{"compound": "diamond (carbon)", "system": "Cd_C", "method": "r²SCAN with HSE06 band edges", "remark": "a charge may not be stable", "highest stable charge [e]": 2}
{"compound": "non-crystalline InGaZnO4", "system": "Ga atom (bonded to 4 O; 3.32 Å from the defect) at an O vacancy (charge 0; the missing O was bonded to 1 In, 1 Ga and 2 Zn; nearest metals Zn at 1.5 Å, Ga at 2.0 Å, Zn at 2.3 Å, In at 2.9 Å and Ga at 3.3 Å)", "method": "LAK on r²SCAN geometries", "remark": "such values missed their lab check; a learned potential made the glass", "quadrupole coupling C_Q of ⁷¹Ga [MHz]": -24.3}
{"compound": "gaseous IrCl(PF3)", "system": "name: chloro(trifluorophosphine)iridium", "method": "ωB97M-V//ωB97X-D3(BJ)", "remark": "not checked against measurements", "adiabatic ionization energy [eV]": 8.84, "vertical electron affinity [eV]": 3.04, "adiabatic electron affinity [eV]": 3.33, "anion vertical detachment energy [eV]": 3.61}
{"compound": "β-Si3N4(0001) terminated with 6.0 NH2/nm² and 6.0 NH/nm²", "system": "etch step (*N)2(*NH)Si(NH2) + H2O(g) → (*N)2(*NH)Si(OH) + NH3(g) (H2O replacing NH2), 1.50 nm² supercell", "method": "rev-vdW-DF2//r²SCAN+rVV10", "remark": "not checked against measurements", "adsorption energy before reaction (negative if bound) [eV]": -0.40, "reaction energy (from the separated reactants to the separated products) [eV]": -0.70, "reaction energy (from the separated reactants to the adsorbed products, before desorption) [eV]": -0.90, "desorption energy of the gaseous product [eV]": 0.20}
{"compound": "hydroxylated monoclinic HfO2(-111) with terminal and bridging OH densities of 2.3 and 2.3 nm⁻² respectively", "system": "band of the torsion of OH bonded to Hf (mixed with the motion of the slab's own bonds; one mode per cell) at the reacting site before the step O-H* + MoO2Cl2 → O-MoO2Cl* + HCl, 1.3 nm² surface cell", "method": "r²SCAN+rVV10", "remark": "not checked against measurements; less sure, as it couples to atoms that were held", "infrared intensity (per cell, field normal to the surface) [km/mol]": 21}
{"compound": "PtO + Br⁺ + 2e⁻ channel in the electron ionization of gas-phase PtOBr", "method": "r²SCAN-D4//ωB97X-D3(BJ)", "remark": "not checked against measurements; a ground state's spin is unsure", "thermochemical threshold energy at 0 K [eV]": 14.85}
{"compound": "polar orthorhombic (Pca21) ZrO2 with Ga on 6.25% of the cation sites and compensating vacancies on 1.56% of the O sites", "system": "(001) film at -3% biaxial strain, one quasi-random Zr30Ga2O63 cell, single domain, axis 1 the long one and 3 along the polarization as counted from fluorite", "method": "r²SCAN+rVV10", "remark": "not checked against measurements; functionals disagree widely", "piezoelectric constant d33,f of a clamped film (along its normal) [pm/V]": -0.21}
{"compound": "InGaZnO4:Ge (R3m, 25% substitution on the In site, [Ge] = 3.1×10²¹ cm⁻³)", "system": "crystal with separate Ga and Zn layers, neutral dopants in a periodic supercell, undoped r2SCAN lattice parameters, without SOC", "method": "HSE06 on r²SCAN geometries", "remark": "not checked against measurements", "number of free electrons per dopant": 1, "computed band gap of the undoped host [eV]": 2.996}
{"compound": "O interstitial defect in the vicinity of the orthorhombic HfO2(100)/a-SiO2 interface", "system": "1.3 Å into the amorphous SiO2 from interface 1, bonded to 1 O + 1 Si at charge 0, bonded to 1 Hf + 1 Si at charge -2", "method": "DFT-r2SCAN", "remark": "one site in one model; shallow levels aren't counted", "stable charge with the Fermi level at the VBM of orthorhombic HfO2 [e]": 0.00, "stable charge with the Fermi level at the CBM of orthorhombic HfO2 [e]": -2}
{"compound": "SiCl/Cu(111)", "system": "supercell area of 0.9 nm²", "method": "rev-vdW-DF2", "mean formation energy per adsorbate (1.1 per nm², against SiH4(g), HCl(g) and H2(g)) [eV]": -1.03, "mean formation energy per adsorbate (3.3 per nm², against SiH4(g), HCl(g) and H2(g)) [eV]": -1.32, "mean formation energy per adsorbate (4.4 per nm², against SiH4(g), HCl(g) and H2(g)) [eV]": -1.32, "mean formation energy per adsorbate (5.5 per nm², against SiH4(g), HCl(g) and H2(g)) [eV]": -1.33, "mean formation energy per adsorbate (6.7 per nm², against SiH4(g), HCl(g) and H2(g)) [eV]": -1.29, "mean formation energy per adsorbate (10.0 per nm², against SiH4(g), HCl(g) and H2(g)) [eV]": -1.10}
{"compound": "Pb (lead)", "space_group": "Fm-3m, #225", "system": "twin lamella with a thickness of 3d (d = interplanar spacing) on (111), both interfaces combined", "method": "PBEsol on r²SCAN geometries", "remark": "not checked against measurements", "fault energy [mJ/m²]": 40.8}
{"compound": "reaction Al(CH3CH(CH2)CH3)3(g) + CoCp(CO)2(g) → CoAl(s) + CpH(g) + CH3CH(CH3)CH3(g) + 2 CH3C(CH2)CH3(g) + 2 CO(g)", "method": "ωB97M(2) with measured sublimation enthalpies and rev-vdW-DF2's formation energy of the solid", "remark": "the same calculation in ωB97M-V missed its lab check", "reaction enthalpy at 298 K [eV]": 2.52}
{"compound": "gas-phase dissociative ionization e⁻ + HiPr-fmd → (CH3)2CHNHCHNC(CH3)2⁺ + H + 2 e⁻", "system": "parent molecule: N,N'-diisopropylformamidine", "method": "r²SCAN-D4//ωB97X-D3(BJ)", "thermochemical threshold energy at 0 K [eV]": 8.67}
{"compound": "S–Ir pair (neutral atoms, isolated)", "system": "state: lowest found, energy reference: free atoms", "method": "scalar-relativistic ωB97M-V", "remark": "not checked against measurements", "interaction energy (0.7 Å apart) [eV]": 556.9, "interaction energy (0.8 Å apart) [eV]": 337.6, "interaction energy (0.9 Å apart) [eV]": 205.5}
{"compound": "Heusler CuAuZn2", "system": "relaxed using the r2SCAN functional", "method": "DFT-HSE06", "remark": "the lattice has imaginary phonons at 295 K in one or more functionals", "mean Fermi velocity [×10⁵ m/s]": 16.4}
{"compound": "adsorbate-free Ir (111) facet", "system": "C atom (in CH3; bonded to 3 H, and to Ir of the surface) of reacted ZnMe2 (split into CH3Zn (on Ir) and CH3 (on Ir)), 0.98 nm⁻² coverage", "method": "PBEsol ΔSCF on r²SCAN+rVV10 geometries", "remark": "its lab check passed, but had no case like this; other products may be lower", "core-level C 1s binding energy (from the Fermi level, calibrated to one measured line) [eV]": 282.70}
{"compound": "adsorbate-free Ru (0001) facet", "system": "Cl atom (bonded to W, and to 2 Ru of the surface; one of 2 alike) of intact adsorbed WCl5, 0.99 nm⁻² coverage", "method": "r²SCAN ΔSCF on r²SCAN+rVV10 geometries", "remark": "not checked against measurements; at best metastable, as a reacted form is lower", "core-level Cl 2p3/2 binding-energy shift (relative to Cl bonded to H in gaseous HCl, after adding the adsorbate-free surface's work function) [eV]": -3.42, "initial-state part of the Cl 2p3/2 shift (relative to Cl bonded to H in gaseous HCl, after adding the adsorbate-free surface's work function) [eV]": 1.05, "final-state (screening) part of the Cl 2p3/2 shift (relative to Cl bonded to H in gaseous HCl, after adding the adsorbate-free surface's work function) [eV]": -4.47}
{"compound": "[Co(CHO2)(H2O)5]+ in water", "system": "octahedral, quartet, ligand bound by 1 carboxyl O; ligand, in any protonation state: formate", "method": "ωB97M-V/SMD//B3LYP-D4 with 12 explicit outer waters", "total intrinsic atomic orbital charge on the outer waters [e]": 0.32}
{"compound": "scission of the Si-N bond of Si(NHSiH3)2(NH2)-NH2 (a Si3N4 model cluster) by HF2⁻ in aqueous solution", "system": "explicit solvation by 3 further H2O, 1 mol dm⁻³ etchant, by an associative mechanism", "method": "DLPNO-CCSD(T)/CBS//B3LYP-D4 plus ωB97M-V/SMD solvation", "remark": "this method missed its lab check; the change with temperature is unreliable; ωB97M-V's Si-N barriers are far below those from measured etch rates", "log10 of the Eyring rate per bond in s⁻¹ (80 °C, 1 mol/L of etchant)": 5.3}
{"compound": "Al on Ir's site in amorphous Ir45Ta55", "system": "mean over sites", "method": "DFT-r2SCAN", "remark": "a learned potential made the glass", "Bader charge of Al [e]": 1.65, "Bader volume of Al [Å³]": 7.2, "magnetic moment of Al [μB]": 0.0, "distance from Al to its nearest atom [Å]": 2.50}
{"compound": "w-Al0.67Sc0.33N:B with B at 16.7% of cation sites", "system": "film orientation (0001), 0% biaxial strain, Al24Sc16B8N48 simulation cell, one quasi-random structure", "method": "r²SCAN+rVV10", "remark": "not checked against measurements", "static permittivity perpendicular to c (at fixed strain)": 11.19, "static permittivity along c (at fixed strain)": 16.51}
{"compound": "gas-phase reaction Ga(NMe2)(OiPr)2 → Ga(NMe2)(OiPr) + OiPr", "method": "ωB97M-V//PBE0-D3(BJ)", "remark": "not checked against measurements", "bond dissociation enthalpy at 298 K [kJ/mol]": 375.2, "Gibbs energy of reaction at 298 K and 1 bar [kJ/mol]": 317, "Gibbs energy of reaction at 500 K and 1 bar [kJ/mol]": 276, "Gibbs energy of reaction at 700 K and 1 bar [kJ/mol]": 235}
{"compound": "CHC* dissociation into C2* and H* on the Si-terminated C49-TiSi2(021) surface (a < c < b)", "method": "harmonic transition-state theory on RPBE//rev-vdW-DF2", "log10 of the forward rate constant in s⁻¹ (200 °C)": 0.1, "log10 of the forward rate constant in s⁻¹ (300 °C)": 2.4, "log10 of the forward rate constant in s⁻¹ (400 °C)": 4.0, "log10 of the backward rate constant in s⁻¹ (300 °C, per site at unit coverages)": 4.9}
{"compound": "ZnH + Br⁺ + 2e⁻ channel in the electron ionization of gas-phase ZnHBr", "method": "r²SCAN-D4//ωB97X-D3(BJ)", "remark": "not checked against measurements", "thermochemical threshold energy at 0 K [eV]": 15.88}
{"compound": "gas-phase ion-pair formation e⁻ + Ru(EtCp)(CO) → Ru(CO)⁺ + EtCp⁻ + e⁻", "method": "B2GP-PLYP-D3(BJ)//ωB97X-D3(BJ)", "remark": "not checked against measurements", "thermochemical threshold energy at 0 K [eV]": 9.77}
{"compound": "the gas-phase dissociative ionization e⁻ + Co(O)H → CoH⁺ + O + 2 e⁻", "method": "B2GP-PLYP-D3(BJ)//ωB97X-D3(BJ)", "remark": "not checked against measurements", "thermochemical threshold energy at 0 K [eV]": 12.13}
{"compound": "H-covered GaP(001)-2×2", "system": "reaction P2(g) → P2* (adsorption of a growth species), one H on each dimer, 1.18 nm² cell", "method": "HSE06-D3(BJ)//r²SCAN+rVV10", "remark": "its k-points omit Γ, so the gap may be too wide", "computed gap of the thin slab with its surface states (before adsorption) [eV]": 2.46, "highest occupied level of the slab (before adsorption, relative to vacuum) [eV]": -5.35, "lowest unoccupied level of the slab (before adsorption, relative to vacuum) [eV]": -2.90, "computed gap of the thin slab with its surface states (with the molecule adsorbed) [eV]": 1.77, "highest occupied level of the slab (with the molecule adsorbed, relative to vacuum) [eV]": -5.39, "lowest unoccupied level of the slab (with the molecule adsorbed, relative to vacuum) [eV]": -3.63}
{"compound": "the gas-phase reaction Rh(acac)3 + H2 → RhH(acac)2 + Hacac", "system": "acac: acetylacetonato", "method": "PBE0-D3(BJ)", "remark": "not checked against measurements", "reaction enthalpy at 298 K [kJ/mol]": 49.3, "reaction entropy at 298 K and 1 bar [J/(mol K)]": 100}
{"compound": "an interstitial O2 molecule in amorphous In-Ga-Zn oxide (In:Ga:Zn = 3:2:1)", "system": "at a site beside a void where it rests at charge 0 as a triplet O2 molecule, with O bonded to no metal, and O bonded to no metal, Fermi level at the conduction band minimum, against O2 gas", "method": "DFT-r2SCAN", "remark": "a learned potential made the glass; not checked against measurements, and a related check on crystals missed; without dispersion; one site in one model", "formation energy (charge 0) [eV]": 0.89, "formation energy (charge -1) [eV]": 0.51, "formation energy (charge -2) [eV]": 0.70}
{"compound": "SiH2Cl adsorbed on CoSi2(110) exposing both Co and Si atoms", "method": "rev-vdW-DF2", "shortest bond from adsorbate Si to surface Co [Å]": 2.29, "shortest bond from adsorbate Si to surface Si [Å]": 2.34, "shortest bond from adsorbate H to surface Co [Å]": 1.59, "longest Si-H bond length within the adsorbate [Å]": 1.69, "Si-Cl bond length within the adsorbate [Å]": 2.08}
{"compound": "gas-phase reaction BMe2(NEtMe) → BMe(NEtMe) + Me", "method": "a collision-limit estimate on ωB97M-V//PBE0-D3(BJ)", "remark": "not checked against measurements", "log10 of an upper bound on the high-pressure rate constant in s⁻¹ (200 °C)": -28.9, "log10 of an upper bound on the high-pressure rate constant in s⁻¹ (300 °C)": -20.6, "log10 of an upper bound on the high-pressure rate constant in s⁻¹ (400 °C)": -14.7}
{"compound": "elementary step MoOCl3* + * → MoOCl2* + Cl* on Mo(321)", "method": "harmonic transition-state theory on optB88-vdW//rev-vdW-DF2", "remark": "the same calculation in rev-vdW-DF2 missed its lab check on barriers; it probably has a faster way to split; no saddle, as the path falls straight to the products", "log10 of the forward rate constant in s⁻¹ (200 °C)": 12.5, "log10 of the forward rate constant in s⁻¹ (300 °C)": 12.5, "log10 of the forward rate constant in s⁻¹ (400 °C)": 12.5, "log10 of the backward rate constant in s⁻¹ (300 °C, per site at unit coverages)": 5.8, "log10 of the reaction probability per collision from the gas (300 °C)": 0.0}